When orthorhombic I2NU in Immm, No. 71 is calculated with r2SCAN+rVV10, the ρ is 6.48 g/cm^3 and the cohesive energy E_c is 4.57 eV per atom.
When rhombohedral AuIrS2 in R-3m, No. 166 is calculated with HSE06, the theoretical energy gap is 2.07 eV.
We ran r2SCAN+rVV10 on monoclinic Cs2InNbSe4 in C2, No. 5 and found that its E_form is -1.06 eV per atom.
We ran r2SCAN on CaIrO3-type NaO3Os and found that its magnetic moment is 0.00 μ_B/atom.
We ran r2SCAN on Ni3Fe2TeO9 in P63cm and found that its magnetic moment is 0.27 μ_B/atom.
We ran r2SCAN+rVV10 on monoclinic GeKS4Y in P2_1, No. 4 and found that its cell volume per atom is 24.8 Å^3/atom.
We ran r2SCAN+rVV10 on chalcopyrite NaPN2 in I-42d and found that its magnetic moment is 0.00 μ_B/atom.
We ran r2SCAN+rVV10 on rhombohedral BCsNa2P2 in R-3m, No. 166 and found that its E_form is -0.49 eV per atom.
When Mg8O7(OH)2 in P-1 is calculated with r2SCAN+rVV10, the ρ is 3.37 g/cm^3, the energy relative to the most stable decomposition products is 44 meV per atom and the cohesive energy E_c is 5.05 eV per atom.
We ran r2SCAN on tetragonal AgAuBi2In6 in P4mm, No. 99 and found that its ρ is 8.66 g/cm^3, its energy relative to the most stable decomposition products is 40 meV per atom, its cohesive energy E_c is 2.63 eV per atom and its total density of states (TDOS) at E_F is 0.34 per eV per atom.
We ran HSE06 on Ba2InTaO6 in Fm-3m and found that its theoretical energy gap is 5.95 eV.
We ran r2SCAN on Pt2MnGa in I4/mmm and found that its maximum magnetic moment on an individual atom is 3.99 μB, its magnetization is 0.87 T, its magnitude of the spin polarization at the Fermi level is 18 % and its energy gain of the FM state over the most stable alternative spin configuration is 51 meV per magnetic atom.
We ran a learned potential, on a structure that the potential relaxed and DFT didn't on trigonal B2N4SiSr in P31c, No. 159 and found that its volume after relaxation with a machine-learning interatomic potential instead of DFT is 10.12 Å^3/atom, its MLIP formation energy (MLIP-relaxed structure, no DFT relaxation) is -1.274 eV per atom and its energy relative to competing phases from a machine-learning potential, on a geometry optimized with the potential but not with DFT is 64 meV per atom.
We ran PBE on hexagonal BaCuSb in P6_3/mmc, No. 194 and found that its cell volume per atom is 29.6 Å^3/atom.
We ran r2SCAN on monoclinic Cr2MnS4 in C2/m, No. 12 and found that its theoretical energy gap is 0.94 eV.
We ran G₀W₀@r2SCAN on AlSi2O5(OH) in P-1 (start: r²SCAN) and found that its G0W0-corrected r2SCAN minimum direct band gap is 9.58 eV and its offset of the smallest direct gap above the band gap in G0W0 starting from r2SCAN is 0.16 eV.
We ran PET-MAD, harmonic (on a structure that the potential relaxed and DFT didn't) on tetragonal Cd2F13Tl5 in I4/mmm, No. 139 and found that its MLIP-predicted lowest ω_opt(Γ) (< 0 if imaginary) is -23 cm⁻¹, its maximum phonon frequency at Γ from a machine-learned interatomic potential (no NAC) is 535 cm⁻¹, its lowest vibrational wavenumber among modes that double the unit cell (machine-learned force field, negative when imaginary) is -42 cm⁻¹, its MLIP minimum phonon frequency ω_min (negative if imaginary, otherwise 0) is -42 cm⁻¹ and its phonon ω_max (MLIP) is 535 cm⁻¹.
We ran r2SCAN on Na2FeRuO6 in R3 and found that its magnetic moment is 0.00 μ_B/atom.
When alpha-Si2Th is calculated with r2SCAN+rVV10, the ρ is 7.83 g/cm^3, the energy relative to the most stable decomposition products is 14 meV per atom, the cohesive energy E_c is 5.96 eV per atom and the total density of states (TDOS) at E_F is 0.68 per eV per atom. In the lab, Si2Th (I41/amd) shows a density of 7.79 g/cm³ (α, tetragonal, theoretical density).
We ran r2SCAN+U on orthorhombic CrF3 in Imma, No. 74 and found that its ρ is 3.62 g/cm^3 and its energy relative to the most stable decomposition products is 12 meV per atom. Experimentally, CrF3 (rhombohedral, R-3c) has a density of 3.8 g/cm³.
We ran r2SCAN+rVV10 on hexagonal Br6CaCs2Y in P-6m2, No. 187 and found that its cell volume per atom is 35.4 Å^3/atom.
When rhombohedral BiNiO3 in R3c, No. 161 is calculated with r2SCAN+U, the cell volume per atom is 12.2 Å^3/atom.
When Li3PdH7 in Cm is calculated with r2SCAN, the E_form is -0.22 eV per atom.
When trigonal Br2Ni2Se in P-3m1, No. 164 is calculated with HSE06+D3, the E_form is -0.82 eV per atom.
When triclinic Cu2S3SeY2 in P-1, No. 2 is calculated with HSE06, the theoretical direct band gap is 1.95 eV.
We ran r2SCAN on LiAgS in Cmc21 and found that its E_form is -0.74 eV per atom.
We ran PBE on ScZrBi in Pmmn and found that its magnetic moment is 0.00 μ_B/atom.
We ran PBE on cubic CoTa3 in Pm-3n, No. 223 and found that its ρ is 15.24 g/cm^3, its energy relative to the most stable decomposition products is 95 meV per atom, its cohesive energy E_c is 7.45 eV per atom and its total density of states (TDOS) at E_F is 0.57 per eV per atom.
We ran r2SCAN on hexagonal Cl6LiRb2W in P-6m2, No. 187 and found that its theoretical direct band gap is 1.37 eV.
When cubic F3Ni in Fm-3m, No. 225 is calculated with r2SCAN+U, the magnetic moment is 0.25 μ_B/atom.
When hexagonal NbPbSe2 in P-6m2, No. 187 is calculated with r2SCAN, the cell volume per atom is 24.6 Å^3/atom.
We ran HSE06 on tetragonal GeMg2Se4 in I-42m, No. 121 and found that its theoretical direct band gap is 3.21 eV. Measurements on GeMg2Se4 (orthorhombic, Pnma) find a band gap of 2.02 eV (single crystal).